Calculated properties

Task: estimate the perturbation theory (r2SCAN) result for Te$_7$S$_2$ (C2) (temperature: 300, bands: hse06, carriers: electrons, doping: 19).
Answer: high-frequency dielectric constant ε$_∞$ used in the AMSET calculation 18.5

Task: estimate the perturbation theory (r2SCAN) result for CuAu3Ga2Al2Te8 (P-4) (temperature: 600, bands: hse06, carriers: holes, doping: 19).
Answer: high-frequency dielectric constant ε$_∞$ used in the AMSET calculation 12.0

Q: What does perturbation theory (r2SCAN) give for MgPo (P6$_3$mc)?
A: The high-frequency dielectric constant ε$_∞$ used in the AMSET calculation is 6.0.

Q: What does perturbation theory (r2SCAN) give for Ag$_2$SiTe$_3$ (Cc) (temperature: 600, bands: hse06, carriers: electrons, doping: 19)?
A: The high-frequency dielectric constant ε$_∞$ used in the AMSET calculation is 10.9.